First-principles data

Compound & Symmetry & Case & Theory & Calculated band gap [eV] & experimental value \\
\hline
In2AlP2Sb & Imm2 & (010) surface, 6.4 Å film & LDA & 0.0 & - \\
β-Si$_3$N$_4$ & - & (0001) surface plane, film thickness 4.4 Å & GLLB-SC & 3.3 & bulk Si3N4 (amorphous): band gap = 5.0 eV (298 K) \\
LaNaO$_2$ & I4$_1$/amd, no. 141 & - & PBE & 3.1 & - \\
AlCuCoW & P4mm, no. 99 & (1 1 0) surface plane, film thickness 7.9 Å & LDA & 0.0 & - \\
Ta2O5 & Pmmn & (100) surface, 5.8 Å film & GLLB-SC & 4.6 & bulk Ta2O5 (phase not stated): band gap = 3.9 eV \\
SiO$_2$ & - & slab model of the (110) surface, about 12 Å thick, with selenium in place of the outermost oxygen & PBE0@PBE & 4.5 & - \\
HfOTe & P3m1 & (11-20) surface, 8.8 Å film & optB88-vdW & 1.1 & - \\
Al$_2$PAs & R$\bar{3}$m, no. 166 & (11$\bar{2}$0) surface plane, film thickness 9.1 Å & RPBE & 0.0 & - \\
VWGe$_4$ & F222, no. 22 & - & PBE & 0.0 & - \\
bcc K & - & (1 1 1) surface plane, film thickness 21.4 Å & RPBE & 0.0 & bulk K (bcc, Im-3m): band gap = 0 eV (a metal, no gap) \\
3R-MoS$_2$ & - & 2D form, 1L nanosheet & rSCAN & 1.9 & - \\
rhombohedral Al4C3 & R-3m & (11-20) surface, 8.3 Å film & HSE06 & 1.7 & bulk Al4C3 (R-3m): band gap = 3.0 eV (approximate value) \\